In experiments on Cr3Si (Pm-3n), the density is 6.4 g/cm³. trichromium silicide (Cr₃Si) (Pm-3n) (without spin polarization) was studied in DFT-r2SCAN, where its crystal density equals 6.80 g/cc, its cohesive energy per atom equals 3.94 eV atom⁻¹ and its N(E_F) equals 0.643 per eV per atom. Cr₅N₆ (P6₃/mcm) was studied in DFT-r2SCAN, where its crystal density equals 5.96 g/cc, its formation energy with respect to competing phases equals 211 meV/atom and its cohesive energy per atom equals 4.77 eV atom⁻¹. CuC₂O₂N₄H (P2₁2₁2₁) was studied in r2SCAN+rVV10, where its crystal density equals 2.56 g/cc, its formation energy with respect to competing phases equals 504 meV/atom and its cohesive energy per atom equals 4.68 eV atom⁻¹. Within DFT-r2SCAN, TbCuW₂O₈ (P-1) is found to have a crystal density of 8.05 g/cc and a formation energy with respect to competing phases of 22 meV/atom. Ba3B2N4 (P212121) was studied in r2SCAN+rVV10, where its crystal density equals 4.74 g/cc, its formation energy with respect to competing phases equals -127 meV/atom and its cohesive energy per atom equals 5.54 eV atom⁻¹. Within r2SCAN+rVV10, Ga₂TeSe₂ (I4₁md) is found to have a crystal density of 4.99 g/cc, a formation energy with respect to competing phases of -10 meV/atom and a cohesive energy per atom of 3.39 eV atom⁻¹. Measurements on Cu2ZnSiSe4 (Pmn21) find a density of 5.25 g/cm³. Within r2SCAN+rVV10, wurtzite-kesterite copper zinc silicon selenide is found to have a crystal density of 5.34 g/cc, a formation energy with respect to competing phases of 0 meV/atom and a cohesive energy per atom of 3.67 eV atom⁻¹. Sr2LaN2 (R-3m) was studied in rev-vdW-DF2, where its crystal density equals 4.63 g/cc, its formation energy with respect to competing phases equals 11 meV/atom and its N(E_F) equals 0.20 per eV per atom. Within r2SCAN+U, Co₅Fe₃(PO₄)₆ (P-1) is found to have a crystal density of 4.18 g/cc and a formation energy with respect to competing phases of 26 meV/atom. Cu₂HgGeTeSe₃ (Cm) was studied in r2SCAN+rVV10, where its crystal density equals 6.58 g/cc, its formation energy with respect to competing phases equals 25 meV/atom, its cohesive energy per atom equals 3.20 eV atom⁻¹ and its N(E_F) equals 0.01 per eV per atom. As measured, AgAuTe4 (P2/c) has a density of 8 g/cm³ (sylvanite). AgAuTe4 (P2/c) was studied in DFT-r2SCAN, where its crystal density equals 7.67 g/cc, its formation energy with respect to competing phases equals -20 meV/atom, its cohesive energy per atom equals 2.64 eV atom⁻¹ and its N(E_F) equals 0.03 per eV per atom. Rb₃YF₆ (Fm-3m) was studied in r2SCAN+rVV10, where its crystal density equals 3.56 g/cc, its formation energy with respect to competing phases equals 84 meV/atom and its cohesive energy per atom equals 4.75 eV atom⁻¹. Within DFT-r2SCAN, ordered CoSn₀.₀₆₂₅Si₀.₉₃₇₅ (Fm-3m) is found to have a crystal density of 7.09 g/cc, a formation energy with respect to competing phases of 201 meV/atom, a cohesive energy per atom of 4.90 eV atom⁻¹ and a N(E_F) of 0.41 per eV per atom. Within DFT-r2SCAN, Zr₃Sb (I-4) (without spin polarization) is found to have a crystal density of 7.07 g/cc, a cohesive energy per atom of 5.48 eV atom⁻¹ and a N(E_F) of 0.597 per eV per atom. B2 MnNi (Pm-3m) was studied in DFT-r2SCAN, where its crystal density equals 7.57 g/cc, its formation energy with respect to competing phases equals -66 meV/atom, its cohesive energy per atom equals 4.23 eV atom⁻¹ and its N(E_F) equals 0.51 per eV per atom. BaCu₃Sb₂ (C2/m) was studied in DFT-r2SCAN, where its crystal density equals 7.06 g/cc, its formation energy with respect to competing phases equals 44 meV/atom, its cohesive energy per atom equals 3.55 eV atom⁻¹ and its N(E_F) equals 0.27 per eV per atom.